HSE06+BSE run on CaO₂ (space group Cmcm) finished: binding energy of the lowest direct exciton = 2.627 eV
HSE06+BSE run on Cs₂TiF₆ (space group Fm3̄m) finished: binding energy of the lowest direct exciton = 3.932 eV, energy of the lowest bright exciton = 3.886 eV, reflectance at 589 nm = 4.662 %, refractive index at 589 nm = 1.551
HSE06+BSE run on GaBr2I (space group C2/m) finished: binding energy of the lowest direct exciton = 1.489 eV, energy of the lowest bright exciton = 2.980 eV
HSE06+BSE run on palmierite-type Ba₃Nb₂O₈, biaxially strained by -1% in the (101̄0) plane finished: binding energy of the lowest direct exciton = 1.218 eV, energy of the lowest bright exciton = 5.133 eV, refractive index at 589 nm with excitons = 1.994
HSE06+BSE run on B-type Y₂O₃, +1.5% [100] uniaxial strain finished: binding energy of the lowest direct exciton = 0.606 eV, refractive index at 589 nm with excitons = 2.074; vs expt.: unstrained Y2O3 (B, C2/m): refractive index = 1.97 (at 589 nm)
G0W0+BSE run on RbAuICl (space group R3m) finished: binding energy of the lowest direct exciton = 2.287 eV, energy of the lowest bright exciton = 5.631 eV, refractive index at 589 nm with excitons = 1.649
HSE06+BSE run on ScHOSe (space group P21/m) finished: binding energy of the lowest direct exciton = 0.288 eV, energy of the lowest bright exciton = 2.570 eV
HSE06+BSE run on Li₆PO₅I (space group F4̄3m), lattice fixed to that of Li₆PO₅Br finished: binding energy of the lowest direct exciton = 0.740 eV, energy of the lowest bright exciton = 6.494 eV, refractive index at 589 nm with excitons = 1.862